## SnNi₂U₂ (100) surface (space group P4/mbm, tetragonal), film thickness 6.7 Å
DFT-LDA results
net spin moment: 0.35 Bohr magnetons per atom

## B20 RuGe (space group P2₁3, cubic), tin-on-germanium substitution, doped with 12.5% tin
r2SCAN meta-GGA results
unit cell dimension a: 4.896 Å
average bond length at the dopant site (13 nearest neighbors): 2.850 Å
volumetric strain based on volume per atom: 2.617 %

## SnZn₂O₄ (110) surface (space group Cmmm, orthorhombic), film thickness 4.8 Å
r2SCAN meta-GGA results
E_surf: 0.57 J/m2

## Ti₂EuBaO₅ (space group I4mm, tetragonal)
HSE06 hybrid DFT results
remark: doubtful: it includes the strain energy of another functional's geometry
enthalpy of mixing ΔH_mix from the P4/mmm end members Ba₂Ti₂O₅ and Eu₂Ti₂O₅: 12.20 meV per atom

## Al₃B₃P₄As₂ (space group Cm, monoclinic), indium-on-boron substitution (next to 1 As and 3 P), sublattice concentration 1/6
TASK results
theoretical widest gap in the density of states around EF: 0.817 eV
theoretical occupied-unoccupied gap: 0.817 eV

## ZnSiSb₂ (110) surface (space group I4̄2d, tetragonal), film thickness 8.5 Å
HSE06 hybrid DFT results
ionization potential (IP): 4.98 eV

## K2UF6 (space group P-62m), (10-10) surface, 22.7 Å film
SevenNet-0 (machine-learned potential) results
E_surf: 0.29 J/m2

## Ni₂Pd₂TiZrHfAs₄ (space group Pm, monoclinic), neutral hafnium vacancy, 44-atom host supercell
r2SCAN meta-GGA results
avg. 1NN radial relaxation around the defect (+ outward, − inward): -0.014 Å
max. displacement of host atoms: 0.116 Å

## tetragonal YC₂ (space group I4/mmm, tetragonal), tungsten-on-yttrium substitution, sublattice concentration 1/16
MS1 results
electronic DOS in a window of about ±0.4 eV centered on the Fermi energy: 0.246 states/eV per atom

## Sc₂Ba₂O₂Te₃ (space group C2/m, monoclinic)
DFT (PBEsol) results
electron effective mass: 0.48 m₀

## RhIr₅Hf₆ (space group P1̄, triclinic), neutral iridium vacancy (next to 8 Hf, 4 Ir and 2 Rh), 24-atom host supercell
DFT (PBEsol) results
electronic DOS in a window of about ±0.4 eV centered on the Fermi energy: 0.531 states/eV per atom

## NaLiBe2As2 (space group P-3m1), (11-20) surface, 9.5 Å film
DFT (PBEsol) results
ionization potential (IP): 4.53 eV

## RbNaSe (space group P4/nmm), (100) surface, 7.2 Å film
r2SCAN meta-GGA results
CBM depth below vacuum: 1.90 eV

## Ru₆Hf₂B (space group Fm3̄m, cubic), carbon-on-boron substitution, sublattice concentration 1/4
MACE-MPA-0 (machine-learned potential) results
substitution energy E_sub: 0.39 eV

## IrCo3Ni2 (space group P3m1), (11-20) surface, 3.8 Å film
HSE06 hybrid DFT results
theoretical VBM–CBM gap: 0.00 eV

## Y₂CaSe₄ (110) surface (space group Imma, orthorhombic), film thickness 11.6 Å
HSE06 hybrid DFT results
theoretical Eg^dir: 2.488 eV